DFT results

1. β-GaS, ε = -2.25% along [0001], all other strain components zero: MACE-MPA-0+D3(BJ) (machine-learned potential) ΔE vs. the undeformed cell 1.288 meV/atom, σ (uniaxial, tension positive) -0.945 GPa
2. Ba2MgSeO6 in No. 225: HSE06 bulk modulus 129 GPa